Calculated properties

ZrSeHBr [R3m]; r2SCAN+rVV10; theoretical E<sub>gap</sub>: 2.0 eV